Calculations on a Si-for-Bi substitution (4-fold site) in orthorhombic Ba2Pd4SbBi3 (C222, no. 21) (1 in 9) with r2SCAN meta-GGA yield a density of states within about 0.4 eV of the Fermi level of 0.489 states/eV per atom. With HSEsol, we obtain for an orthorhombic ZrNb2C2(100) slab (Immm, no. 71) (6.4 Å film) a density of states within about 0.2 eV of the Fermi level of 0.247 states/eV per atom. Calculations on Hf6ReW2Pt3 (Cmmm) with r2SCAN meta-GGA yield a density of 17.04 g/cm³, a mean distance to the nearest neighbour of 2.842 Å, a lattice constant a of 4.712 Å, a lattice constant b of 14.13 Å, a lattice constant c of 6.470 Å and a mean distance from Re to its 8 nearest neighbours of 2.831 Å. With HSE06 hybrid DFT, we obtain for a (101) film of Ti3RuZn2 (about 9 Å thick ({310} on the underlying cubic axes), with Nb for the outermost Ti) (remark: doubtful) a work function of 3.86 eV. With PET-OMat-S (machine-learned potential), we obtain for a tetragonal Fe2Co4CGe2(101) slab (I4/mmm, no. 139) (12.4 Å film) a surface energy of 1.62 J/m². Calculations on a Sb-for-As substitution (next to 2 Ga and 2 In) in triclinic InGa3PAs3 (P1, no. 1) (1 in 12) with r2SCAN meta-GGA yield a lattice constant a of 4.056 Å, a lattice constant b of 7.049 Å, a lattice constant c of 7.061 Å, a mean distance from the doped site to its 4 nearest neighbours of 2.646 Å and a change in volume per atom of 1.540 %. With r²SCAN+D3(BJ), we obtain for a tetragonal CaMgPt2Al(100) slab (I-4m2, no. 119) (12.3 Å film) a density of states within about 0.2 eV of the Fermi level of 0.371 states/eV per atom. Calculations on hexagonal Sc2SnN (P63/mmc, no. 194) with GGA-PBEsol yield a density of states within about 0.2 eV of the Fermi level of 0.306 states/eV per atom. Calculations on a hexagonal BaPdAs(11-20) slab (P-6m2, no. 187) (4.3 Å film) with PBEsol+SOC (remark: doubtful) yield a density of states within about 0.2 eV of the Fermi level of 1.022 states/eV per atom. Calculations on AlB2-type scandium diboride (P6/mmm, no. 191) with GGA-PBEsol yield a density of states within about 0.2 eV of the Fermi level of 0.307 states/eV per atom and a mean Fermi velocity of 6.066 10⁵ m/s. With WC, we obtain for a Sn-for-In substitution (site 3 of 3) in tetragonal ordered In0.875Ga0.125As (I-4m2, no. 119) (1 in 14) (remark: doubtful: it includes the strain energy of another functional's geometry) a substitution energy of 0.74 eV. With GGA-PBEsol, we obtain for rhombohedral MgCd2Sn2Se5 (R3m, no. 160) (remark: without LO-TO splitting) a highest zone-center phonon of 242 cm⁻¹.